Computed values

hydrolysis of the Si-Si bond in Si(SiH3)(OH)2-SiH3 (a cluster model of silicon) in aqueous solution, in pure water, 2 extra waters treated explicitly, direct reaction without adduct formation, not the most favorable pathway found by PBE0-D3(BJ)/SMD//B3LYP-D4 (remark: this method missed its lab check) => effective activation Gibbs energy at 25 °C (maximum rise above the lowest preceding minimum, reactants included) 96.5 kJ/mol
amorphous GaF3 model, reaction Ga(PMe3)* + PMe3(g) → Ga(PMe3)2* at a top Ga atom (originally bonded to 5 F), 1.39 nm² surface cell by HSE06-D3(BJ)//r²SCAN+rVV10 (remark: not checked against measurements; a state may be metastable; one site of one small amorphous model) => reaction energy of the ligand uptake step -1.71 eV
heavily Si-doped GaAlAs2 (P-4m2) with 3.12% substitution on the As sublattice (6.8×10²⁰ cm⁻³), ordered alloy phase, periodic dopants in the neutral charge state, undoped r2SCAN lattice vectors, spin-orbit effects omitted by HSE06 on r²SCAN geometries (remark: not checked against measurements) => height of the zone-center valley above the bottom of the conduction band in the pure host 0.051 eV, doping-induced shift of the Γ valley relative to the conduction band edge 0.021 eV, Γ→M conduction valley energy at fraction 0.94 relative to the conduction band edge (undoped host) 0.254 eV, change on doping in the energy of the conduction valley at 0.94 of the way from Γ to M relative to the band edge -0.013 eV
rutile GeO2 (P42/mnm), Zn on Ge's site, charge +1, spin 3/2, about C2h symmetry, nucleus: O with 3 Ge at 1.88 to 1.90 Å, 4.8 Å from the atom with the most spin, mean of 2 alike by HSE06 => oxygen-17 hyperfine interaction tensor eigenvalue closest to zero 0.84 MHz, oxygen-17 hyperfine interaction tensor eigenvalue with the middle absolute value 0.96 MHz, largest-magnitude principal value of the ¹⁷O hyperfine tensor -4.39 MHz, core-polarisation term of the isotropic ¹⁷O HFCC 1.45 MHz